elementary step H2* + F* ⟶ HF* + H* on F-precovered Ru(0001) at 11.8 F per nm², 1.02 nm² surface supercell; optB88-vdW//rev-vdW-DF2 (remark: the same calculation in rev-vdW-DF2 missed its lab check on clean surfaces' barriers); activation energy relative to the separately adsorbed reactants 0.73 eV
reaction Mo(acac)3* + H* → Mo(acac)2* + Hacac* on Mo(110) precovered with 9.1 H per nm², 1.75 nm² cell, Hacac: acetylacetone (enol), acac: acetylacetonate; optB88-vdW//rev-vdW-DF2 (remark: the same calculation in rev-vdW-DF2 missed its lab check on clean surfaces' barriers; the barrier may be too low, as DFT didn't follow the whole path; DFT didn't follow the whole path); activation energy relative to the separately adsorbed reactants 2.71 eV